Simulation summary

Fe<sub>2</sub>MnGe (R-3m, rhombohedral) by DFT-PBE (remark: doubtful) => unit-cell edge length a 4.027 Å, cell parameter along the c axis 9.886 Å
boron subarsenide (B<sub>6</sub>As) by DFT-r2SCAN => unit-cell edge length a 6.136 Å, cell parameter along the c axis 11.90 Å [lab value: a = 6.142, c = 11.892 Å (rhombohedral, hexagonal axes)]